{"formula": "chalcopyrite ZnSiP2", "sg": "I-42d", "xc": "r²SCAN", "ρ_calc [g/cm^3]": 3.41, "decomposition energy ΔEd (compound minus competing phases) [meV atom⁻¹]": -156, "cohesive energy (E_coh) [eV/atom]": 3.63, "lab value": "density = 3.39 g/cm³ (X-ray)"}
{"formula": "Cu4CoI5", "sg": "P1", "xc": "r²SCAN", "ρ_calc [g/cm^3]": 5.75, "decomposition energy ΔEd (compound minus competing phases) [meV atom⁻¹]": 105, "cohesive energy (E_coh) [eV/atom]": 2.77}
{"formula": "Ba9Bi2Te6", "sg": "P2_1/c", "xc": "r2SCAN+rVV10", "ρ_calc [g/cm^3]": 5.26, "decomposition energy ΔEd (compound minus competing phases) [meV atom⁻¹]": 46, "cohesive energy (E_coh) [eV/atom]": 4.17}
{"formula": "Rb2AsP2", "sg": "Fmmm", "xc": "r2SCAN+rVV10", "ρ_calc [g/cm^3]": 3.16, "decomposition energy ΔEd (compound minus competing phases) [meV atom⁻¹]": 15, "cohesive energy (E_coh) [eV/atom]": 2.91}
{"formula": "GePBr", "sg": "Pnnm", "xc": "r²SCAN", "ρ_calc [g/cm^3]": 3.72, "cohesive energy (E_coh) [eV/atom]": 3.15}
{"formula": "Cs5HI4", "sg": "P4/m", "xc": "r2SCAN+rVV10", "ρ_calc [g/cm^3]": 4.44, "decomposition energy ΔEd (compound minus competing phases) [meV atom⁻¹]": 38, "cohesive energy (E_coh) [eV/atom]": 2.65}
{"formula": "LiAgF4", "sg": "Cmc2_1", "xc": "r2SCAN+rVV10", "ρ_calc [g/cm^3]": 4.45, "decomposition energy ΔEd (compound minus competing phases) [meV atom⁻¹]": 51, "cohesive energy (E_coh) [eV/atom]": 3.23}
{"formula": "Cs2MnReN4", "sg": "Cmc2_1", "xc": "r²SCAN", "ρ_calc [g/cm^3]": 5.50, "decomposition energy ΔEd (compound minus competing phases) [meV atom⁻¹]": 76, "cohesive energy (E_coh) [eV/atom]": 4.35}
{"formula": "Ba7B30", "sg": "P4/mmm", "xc": "r2SCAN+rVV10", "ρ_calc [g/cm^3]": 4.33, "decomposition energy ΔEd (compound minus competing phases) [meV atom⁻¹]": 33, "cohesive energy (E_coh) [eV/atom]": 5.98, "electronic density of states at the Fermi level N(EF) [per eV per atom]": 0.06}
{"formula": "Cr4C3N", "sg": "Pmm2", "xc": "r²SCAN", "ρ_calc [g/cm^3]": 6.62, "cohesive energy (E_coh) [eV/atom]": 5.31, "electronic density of states at the Fermi level N(EF) [per eV per atom]": 0.276}
{"formula": "austenite (iron)", "xc": "r²SCAN", "ρ_calc [g/cm^3]": 7.64, "decomposition energy ΔEd (compound minus competing phases) [meV atom⁻¹]": 102, "cohesive energy (E_coh) [eV/atom]": 4.56, "electronic density of states at the Fermi level N(EF) [per eV per atom]": 0.76, "lab value": "density = 7.65 g/cm³ (γ, fcc, high-temperature phase), cohesive energy = 95.2 kcal/mol (γ, standard sublimation enthalpy)"}
{"formula": "Ag2ZnBr2Cl2", "sg": "F-43m", "xc": "r²SCAN", "ρ_calc [g/cm^3]": 4.91, "decomposition energy ΔEd (compound minus competing phases) [meV atom⁻¹]": 41, "cohesive energy (E_coh) [eV/atom]": 2.58}